Q: What does DFT-r2SCAN give for interstitial Mo in alpha-Al2O3 (R-3c) (in its lowest form at each charge) (remark: not checked against measurements)?
A: The lowest principal value of the elastic dipole (positive if it expands the crystal) (charge 0) is 29.0 eV, the middle principal value of the elastic dipole (positive if it expands the crystal) (charge 0) is 29.9 eV and the highest principal value of the elastic dipole (positive if it expands the crystal) (charge 0) is 29.9 eV.

Task: estimate the r²SCAN ΔSCF on r²SCAN+rVV10 geometries result for a C atom (bonded to 3 H and C) of intact adsorbed BuNH2 on bare Cu(111) (coverage 1.14 per nm²) (remark: not checked against measurements; the hole is probably overscreened in this small cell).
Answer: core-level C 1s binding-energy shift (relative to C bonded to 3 H and C in gaseous BuNH2, after adding the adsorbate-free surface's work function) -0.77 eV and final-state (screening) part of the C 1s shift (relative to C bonded to 3 H and C in gaseous BuNH2, after adding the adsorbate-free surface's work function) -1.77 eV

Q: What does ωB97M-V//ωB97X-D3(BJ) give for the gas-phase silylation TaCl5 + SiHCl3 → Ta(SiCl3)Cl4 + HCl (remark: not checked against measurements)?
A: The reaction enthalpy at 298 K is 117.6 kJ/mol, the Gibbs energy of reaction at 100 °C and 1 bar is 124.3 kJ/mol, the Gibbs energy of reaction at 200 °C and 1 bar is 126.5 kJ/mol, the Gibbs energy of reaction at 300 °C and 1 bar is 128.6 kJ/mol and the Gibbs energy of reaction at 400 °C and 1 bar is 130.8 kJ/mol.

Q: What does HSE06 + Boltzmann transport with a constant mean free path give for TaNiP (Pnma, No. 62) (r2SCAN structure, axes b < a < c) (remark: the same calculation in r2SCAN missed its lab check)?
A: The ordinary weak-field Hall coefficient at 295 K (negative if electron-like) (field along a) is 25.9 ×10⁻¹⁰ m³/C, the ordinary weak-field Hall coefficient at 295 K (negative if electron-like) (field along b) is 43.5 ×10⁻¹⁰ m³/C, the ordinary weak-field Hall coefficient at 295 K (negative if electron-like) (field along c) is -18.6 ×10⁻¹⁰ m³/C and the ordinary weak-field Hall coefficient at 295 K (negative if electron-like) (averaged over directions) is 17.0 ×10⁻¹⁰ m³/C.

Q: What does harmonic transition-state theory on RPBE//rev-vdW-DF2 give for the reaction HfCl4* + Si* → HfCl3* + SiCl* on Si-terminated HfSi(210) (axes b < c < a) (remark: the barrier may be too low, as DFT didn't follow the whole path)?
A: The log10 of the forward rate constant in s⁻¹ (200 °C, per site at unit coverages) is -3.7, the log10 of the forward rate constant in s⁻¹ (300 °C, per site at unit coverages) is -0.9, the log10 of the forward rate constant in s⁻¹ (400 °C, per site at unit coverages) is 1.1 and the log10 of the backward rate constant in s⁻¹ (300 °C, per site at unit coverages) is 1.6.

Q: What does DFT-HSE06 give for the point defect Cr_Ga in IGZO (InGaZnO4) (P2/m, No. 10) (Ga and Zn ordered in rows, charge +2, spin 1/2, about Cs symmetry, nucleus: O with 1 Cr at 1.63 Å and 2 Zn at 2.16 Å, 1.63 Å from the atom with the most spin)?
A: The net p spin on the atom (in its PAW sphere) is -0.095 electrons.

Q: What does PBEsol on r²SCAN+rVV10 geometries give for a (-201)-oriented freestanding β-Ga2O3 (C2/m) film 6 cation layers thick (indexed on a 12.2 × 3.0 × 5.8 Å cell, bare) (remark: not checked against measurements)?
A: The surface energy (mean of both faces) is 0.9 J/m2, the energy relative to the bulk β (C2/m) phase is 213.3 meV per cation and the magnitude of the difference between its faces' vacuum levels is 0.00 eV.

Task: estimate the LAK on r²SCAN geometries result for an O atom (neighbours In at 2.16 Å (which has 6 O), In at 2.16 Å (6 O), In at 2.22 Å (5 O), In at 2.32 Å (4 O); 3.7 Å from the defect) at an O vacancy (charge 0; the missing O was bonded to 4 In; nearest metals In at 1.7 Å, In at 2.1 Å, In at 2.5 Å, In at 2.6 Å and Ga at 3.8 Å) in indium gallium oxide (amorphous, 1 In per 1 Ga) (remark: such values missed their lab check; a learned potential made the glass; includes a lasting rearrangement of the glass).
Answer: quadrupole coupling C_Q of ¹⁷O 1.50 MHz and field-gradient asymmetry η 0.61

Task: estimate the DFT-PBEsol result for Ge-substituted Pca2₁ Hf0.5Zr0.5O2, 6.25% of cation sites ((001) film at -3% biaxial strain, one quasi-random Hf15Zr15Ge2O64 cell) (remark: not checked against measurements).
Answer: mean static permittivity (at fixed strain) 21.9, static permittivity normal to the film (at fixed strain) 23.7, mean optical permittivity 5.34, static permittivity along the long axis a (at fixed strain) 19.5, static permittivity along b (at fixed strain) 22.7 and static permittivity along the polar axis c (at fixed strain) 23.7

Q: What does DFT-r2SCAN give for F bound to the Al vacancy in titanium aluminide (TiAl) (P4/mmm, No. 123) (F next to 4 Ti) (remark: not checked against measurements; run without spin, though r2SCAN would give the crystal moments)?
A: The binding energy of interstitial F to the vacancy (positive if they attract, without zero-point energy) is 2.01 eV and the binding energy of interstitial F to the vacancy (positive if they attract, with zero-point energy) is 2.01 eV.

Task: estimate the ωB97M-V//ωB97X-D3(BJ) result for the gas-phase dissociative electron attachment e⁻ + AsFCl → AsCl + F⁻ (remark: not checked against measurements).
Answer: thermochemical threshold energy at 0 K 1.05 eV

Q: What does DFT-PBEsol give for Mo lattice sites left vacant at random in Mo3Al (Pm-3n, No. 223) (3.1 per 100 lattice sites, or 4% of the Mo sites)?
A: The root-mean-square displacement of the atoms from their lattice sites is 0.05 Å and the largest principal strain against the perfect crystal at equal volume (in any cell, uncertain by up to 2 points) is 0.2 %.

Task: estimate the DFT-r2SCAN result for an unsupported 0.72-nm-thick nanosheet with (100) faces, made of nickel monoaluminide (NiAl) (Pm-3m, No. 221) (5 atomic layers, both faces Al-terminated, 300 K, current along [010], by projection on atomic spheres) (remark: a slightly lower magnetic state may exist).
Answer: share of the ballistic conductance (layer 1 from the top, Al) 8.8 %, share of the ballistic conductance (layer 2 from the top, Ni) 39.5 % and share of the ballistic conductance (layer 3 from the top, Al) 3.5 %

Task: estimate the PBE0-D3(BJ)//ωB97X-D3(BJ) result for the gas-phase dissociative ionization e⁻ + GeHMe2Cl → GeMe2Cl⁺ + H + 2 e⁻ (remark: not checked against measurements).
Answer: thermochemical threshold energy at 0 K 10.31 eV

Q: What does harmonic transition-state theory on r²SCAN+rVV10//rev-vdW-DF2 give for the reaction H2* → 2 H* on Ir(111) precovered with 7.8 F per nm² (1.03 nm² cell) (remark: the same calculation in rev-vdW-DF2 missed its lab check on clean surfaces' barriers; an adsorbed state may be short-lived)?
A: The log10 of the forward rate constant in s⁻¹ (200 °C) is 13.0, the log10 of the forward rate constant in s⁻¹ (300 °C) is 13.1 and the log10 of the forward rate constant in s⁻¹ (400 °C) is 13.1.

Task: estimate the rev-vdW-DF2 result for the reaction Ti(N(CH3)2)2Cl2(g) + 11/3 [Al(CH3)2Cl]2(g) + 9/2 H2(g) → Al3Ti(s) + 11/3 Al(CH3)Cl2(g) + 2/3 AlCl3(g) + 2 CH3NCH2(g) + 11 CH4(g) (remark: this method missed its lab check, putting depositions too far uphill).
Answer: electronic reaction energy 0.58 eV, reaction free energy with each gas at 1 bar (200 °C) -4.07 eV, reaction free energy with each gas at 1 bar (300 °C) -5.09 eV and reaction free energy with each gas at 1 bar (400 °C) -6.06 eV

Task: estimate the harmonic transition-state theory on r²SCAN+rVV10//rev-vdW-DF2 result for the NH* + O* → OH* + N* step on the Co/Si-terminated (100) facet of CoSi (remark: the same calculation in rev-vdW-DF2 missed its lab check on barriers; the energy of spin polarization is rev-vdW-DF2's; the slab's lower magnetic state isn't used).
Answer: log10 of the forward rate constant in s⁻¹ (200 °C, per site at unit coverages) 4.5, log10 of the forward rate constant in s⁻¹ (300 °C, per site at unit coverages) 6.0, log10 of the forward rate constant in s⁻¹ (400 °C, per site at unit coverages) 7.0 and log10 of the backward rate constant in s⁻¹ (300 °C, per site at unit coverages) 8.3

Task: estimate the PW6B95-D3(BJ)//ωB97X-D3(BJ) result for the gas-phase silylation Ti(N(CH3)2)3Cp + Si2H6 → Ti(N(CH3)2)2(SiH3)Cp + SiH3N(CH3)2 (remark: not checked against measurements).
Answer: activation enthalpy at 298 K (from separated reactants, singlet path) 92.4 kJ/mol

Q: What does r²SCAN-D4//PBE0-D3(BJ) give for the gas-phase reaction Sn(tBu)(NMe2)3 → SnH(NMe2)3 + Me2C=CH2 (remark: not checked against measurements)?
A: The activation enthalpy at 298 K (one step) is 279.3 kJ/mol.

Q: What does r²SCAN ΔSCF give for an In atom (with a share of the trapped electrons; neighbours O at 2.12, 2.19, 2.20, 2.23 and 2.29 Å; nearest metal Zn at 3.06 Å; 2.15 Å from the defect) at an O vacancy (charge 0; the missing O was bonded to 2 In and 1 Ga; nearest metals Ga at 1.8 Å, In at 2.1 Å, In at 2.6 Å, In at 3.1 Å and In at 3.2 Å) in amorphous mixed oxide of indium, gallium and zinc in the atomic proportions 10:1:1 (remark: not checked against measurements; a learned potential made the glass; it may ionize in a larger cell)?
A: The core-level In 3d binding-energy shift (relative to its element's mean in the defect-free film) is -0.39 eV.

Q: What does DFT-r2SCAN give for a Ga atom (bonded to 4 O; 3.35 Å from the defect) at interstitial H (charge -1; as H on metal; nearest metals Ga at 1.6 Å, Ga at 2.2 Å, Ga at 3.2 Å, Ga at 3.3 Å and In at 3.4 Å) in amorphous mixed oxide of indium, gallium and zinc in the atomic proportions 1:4:1 (remark: not checked against measurements; a learned potential made the glass; usually not the lowest form at this charge; includes a lasting rearrangement of the glass; without the cell's charged background, about 0.2 eV higher per unit of positive charge; with the core hole its sign may differ)?
A: The initial-state Ga 1s binding-energy shift (relative to its element's mean in the defect-free film) is 0.15 eV and the initial-state Ga 1s binding-energy shift (relative to the same atom without the defect) is -0.02 eV.

Q: What does ωB97M-V//ωB97X-D3(BJ) give for the reactant complex of the gas-phase abstraction MoO2I2 + SiCl3 → MoO2I + SiCl3I (doublet) (remark: not checked against measurements)?
A: The enthalpy at 298 K relative to the separated reactants is -27.2 kJ/mol.

Task: estimate the r²SCAN+rVV10//rev-vdW-DF2 result for TiP-type zirconium monophosphide (remark: not checked against measurements).
Answer: energy of formation (from solid Zr and black phosphorus) -1.6 eV/atom

Task: estimate the optB88-vdW//rev-vdW-DF2 result for an adlayer of atomic Si on Mo(321) (1.11 nm² cell).
Answer: mean formation energy per adsorbate (0.9 per nm², against SiH4(g) and H2(g)) -1.64 eV, mean formation energy per adsorbate (2.7 per nm², against SiH4(g) and H2(g)) -1.63 eV, mean formation energy per adsorbate (5.4 per nm², against SiH4(g) and H2(g)) -1.54 eV, mean formation energy per adsorbate (6.3 per nm², against SiH4(g) and H2(g)) -1.40 eV, mean formation energy per adsorbate (8.1 per nm², against SiH4(g) and H2(g)) -1.24 eV and mean formation energy per adsorbate (10.8 per nm², against SiH4(g) and H2(g)) -1.07 eV

Task: estimate the RPBE + dilute-defect thermodynamics result for the point defect Al_Ru in ruthenium aluminide (RuAl) (Pm-3m, No. 221) (remark: not checked against measurements).
Answer: effective formation energy at low temperature (stoichiometric crystal) 1.04 eV

Q: What does PBEsol (partly with r²SCAN force constants) + T-matrix and Boltzmann transport give for C on Al's site in zinc-blende AlAs (F-43m) (neutral, 1 unpaired electron, 1e20 defects/cm³) (remark: the same calculation in r2SCAN missed its lab check; leaves out scattering by the defect's spin or reorientation; the change in the bonds probably reaches beyond the atoms calculated; from a small supercell, whose images affect the defect strongly)?
A: The lattice thermal conductivity at 300 K (with only the defect's mass change) is 66.6 W/(m K) and the lattice thermal conductivity at 300 K (with only the defect's force-constant change) is 46.6 W/(m K).

Q: What does r²SCAN+rVV10 give for phenol adsorbed on α-quartz SiO2(0001) with 9.7 geminal silanols per nm² (coverage 0.70 per nm², intact) (remark: this method missed its lab check)?
A: The adsorption energy (negative if bound) is -0.68 eV.

Task: estimate the DFT-PBEsol result for a single layer of NbOI2-type NbOI2 (at -2% strain along the metal-oxygen chain axis with the other axis held, relaxed from a polar start) (remark: not checked against measurements; it has no polar well).
Answer: valence band maximum relative to the vacuum above -5.156 eV and conduction band minimum relative to the vacuum above -4.554 eV

Task: estimate the r²SCAN + spin-orbit coupling result for LaAuAl3 (I4mm, No. 107) (r2SCAN structure).
Answer: ballistic conductance per area (across the (001) plane) 0.311 ×10¹⁵ S/m², ballistic conductance per area (across the (100) plane) 0.336 ×10¹⁵ S/m², ballistic conductance per area (across the (110) plane) 0.308 ×10¹⁵ S/m², ballistic conductance per area (across the (101) plane) 0.339 ×10¹⁵ S/m² and ballistic conductance per area (across the (111) plane) 0.314 ×10¹⁵ S/m²

Task: estimate the a mean-field microkinetic model on r²SCAN+rVV10//rev-vdW-DF2 (worse than guessing on published processes) result for an AB-type thermal ALD process for Ru on Ru(10-15) (A = Ru(acac)2(CO)2, B = NH3) (doses: 10 Pa for 2 s then 100 Pa for 10 s, with 5 s purges, acac: acetylacetonate) (remark: this model missed its lab check; every site acts as a step edge in the model; the precursor already loosens a ligand as it lands; the model has no sink for the precursor's carbon, so any that stays limits growth; no growth of Ru, with solid C favoured; that may be false, as this functional puts deposition too far uphill).
Answer: net Ru growth per cycle (100 °C) 0.00 atoms/nm², net Ru growth per cycle (200 °C) 0.00 atoms/nm², net Ru growth per cycle (300 °C) 0.00 atoms/nm² and net Ru growth per cycle (400 °C) 0.0062 atoms/nm²

Q: What does a mean-field microkinetic model on rev-vdW-DF2 (worse than guessing on published processes) give for thermal ALD Rh on Rh(111), pulse sequence Rh(C5H5)(CO)2 → N2O (doses: 10 Pa for 2 s then 100 Pa for 10 s, with 5 s purges) (remark: this model missed its lab check; the model has no sink for the precursor's carbon, so any that stays limits growth; no growth of Rh, with solid C favoured; that may be false, as this functional puts deposition too far uphill; not yet steady)?
A: The net Rh growth per cycle (100 °C) is 0.00 atoms/nm².

Task: estimate the transition-state theory on r²SCAN+rVV10 result for tetrakis(dimethylamido)hafnium adsorbed on a full inhibitor layer of benzaldehyde (bound by benzaldehyde → C7H5O* + ½ H2; 2.0 per nm²) on clean (110) facet of W (1.48 nm² cell) (remark: not checked against measurements; with estimated vibrations).
Answer: log10 of the rate constant of molecular desorption in s⁻¹ (150 °C) 11.3